When the reaction Ru(EtCp)(dmpd)* → Ru(dmpd)* + (EtCp)* on Ru(0001) precovered with 10.1 H per nm² (1.59 nm² cell, dmpd: 2,4-dimethylpentadienyl) is calculated with rev-vdW-DF2 (remark: the layer rearranges into a higher form than its reference, and a lower one may exist; the search may have missed a lower arrangement of the layer; DFT didn't follow the whole path; the saddle is mainly another motion than the bond's breaking), the length of the breaking Ru-C bond in the transition state is 2.13 angstrom, the magnitude of the TS imaginary frequency with the slab atoms held fixed is 60 cm⁻¹, the q_ads(TS), net Bader charge is -0.02 e and the zero-point vibrational energy correction to the forward reaction barrier is -0.14 eV.